Calculations on the W_In–V_Zn center in indium gallium zinc oxide (#10) (Ga and Zn arranged in rows, +1 charge state, 6-fold oxygen-coordinated In site, bond lengths 2.17 to 2.23 Å) with r2SCAN (remark: such values missed their lab check) yield an initial-state O 1s binding-energy shift from the perfect crystal (one atom 3.1 Å from the defect's centre, the higher in value of 2 sorts there) of -0.66 eV, an initial-state O 1s binding-energy shift from the perfect crystal (one atom 3.2 Å from the defect's centre) of 0.41 eV, an initial-state O 1s binding-energy shift from the perfect crystal (one atom 3.6 Å from the defect's centre) of 0.77 eV, an initial-state O 1s binding-energy shift from the perfect crystal (one atom 3.7 Å from the defect's centre) of -0.15 eV, an initial-state O 1s binding-energy shift from the perfect crystal (one atom 4.1 Å from the defect's centre) of 0.88 eV and an initial-state O 1s binding-energy shift from the perfect crystal (one atom 4.2 Å from the defect's centre) of 0.78 eV.
Calculations on Mo(NtBu)2(NMe2)2 adsorbed on amorphous Si3N4 with 4.3 NH2 and 4.3 NH per nm² (adsorbed without dissociation, 0.43/nm²) with RPBE-D3//r2SCAN+rVV10 (remark: not checked against measurements; partly dissociated, with a bond stretched by over 18%; one small patch, and a learned potential made the glass; the surface is metastable, as it has a lower form; a bond of the surface opens) yield an adsorption energy (negative if bound) of -1.51 eV.
Calculations on Me3Ga on the clean (110) face of GaAs (adsorbed without dissociation, 0.74/nm²) with HSE06-D3//r2SCAN+rVV10 (remark: the same calculation in r2SCAN+rVV10 missed its lab check; at best metastable, as a reacted form is lower in r2SCAN+rVV10) yield an adsorption energy (negative if bound) of -1.14 eV.
Calculations on the gas-phase oxidative addition RhCl(PF3) + CH3CH2I → Rh(C2H5)ClI(PF3) with ωB97X-D3(BJ) yield a C-I distance (broken bond, in the product) of 3.39 Å, a C-I Mayer bond order (broken bond, in the product) of 0.00, a Rh-C distance (new bond in the product) of 1.99 Å, a Rh-C Mayer bond order (new bond in the product) of 1.02, a Rh-I distance (new bond in the product) of 2.58 Å and a Rh-I Mayer bond order (new bond in the product) of 0.96.